Calculated properties

hydroxylated α-cristobalite SiO2(101) with 4.9 single silanols per nm², etch step (*NH)(*O)2SiF + HCl(g) → (*O)2SiClF···*NH2 (HCl adding across the Si-N back bond; NH in place of one of the site's O neighbours), 1.63 nm² supercell by transition-state theory on rev-vdW-DF2//r2SCAN+rVV10 (remark: r2SCAN+rVV10 missed its lab check on barriers) -> log10 of the pseudo-first-order rate constant in s⁻¹ per free site, from the gas at 1 Torr and 25 °C -6.6, log10 of the pseudo-first-order rate constant in s⁻¹ per free site, from the gas at 1 Torr and 250 °C -2.8, log10 of the pseudo-first-order rate constant in s⁻¹ per free site, from the gas at 1 Torr and 600 °C -0.8, log10 of the rate constant (s⁻¹) from the adsorbed state at 25 °C -1.6, log10 of the rate constant (s⁻¹) from the adsorbed state at 250 °C 4.1, log10 of the rate constant (s⁻¹) from the adsorbed state at 600 °C 7.1
Si(001)-(2×1):Cl surface, apart from the reacting sites, reaction GeH3CH3(g) → GeH2CH3* + H* (dissociative adsorption) at the two atoms of one dimer (bare Si and bare Si), 2.36 nm² supercell by transition-state theory on HSE06-D3(BJ)//r2SCAN+rVV10 (remark: r2SCAN+rVV10 missed its lab check on barriers) -> lg(r/s⁻¹) per free surface site, gas → TS, 1 Torr, 1000 °C 4.3, log10 of the rate constant in s⁻¹ from the adsorbed state at 400 °C 10.8, log10 of the rate constant in s⁻¹ from the adsorbed state at 600 °C 11.2, log10 of the rate constant in s⁻¹ from the adsorbed state at 800 °C 11.5, log10 of the rate constant in s⁻¹ from the adsorbed state at 1000 °C 11.7